With HSE06 on r2SCAN+rVV10 geometries, we obtain for a 4-layer WSe2 structure ordered AbA, BaB, AbA, BaB from bottom to top (stacking order: bottom → top, anions: uppercase) (remark: not checked against measurements) a Γ-point valence band edge referenced to the upper vacuum level of -5.260 eV, a share of the VBM partial charge density in layer 1 from the bottom of 10 %, a share of the VBM partial charge density in layer 2 from the bottom of 40 %, a share of the VBM partial charge density in layer 3 from the bottom of 40 %, a share of the VBM partial charge density in layer 4 from the bottom of 10 % and a conduction band minimum at 0.53 of the way along Γ–K relative to the top vacuum level of -3.616 eV.
With LC-ωPBE-D3(BJ)/SMD//B3LYP-D4, we obtain for the aqueous cleavage of the Si-N bond of Si(NHSiH3)2(OH)-NHSiH3 (a cluster model of silicon nitride) by water (helped by NH4⁺) (3 additional explicit water molecules, 1 M etchant, associative pathway, not the lowest path found) (remark: this method missed its lab check; ωB97M-V's Si-N barriers are far below those from measured etch rates) a ΔG‡(25 °C, largest rise from reactants or any earlier minimum) of 96.4 kJ mol⁻¹.